First-principles data

GeSiO4 in C2, #5 was studied in r²SCAN, where its average distance from Ge to its 4 nearest neighbors equals 1.745 Å.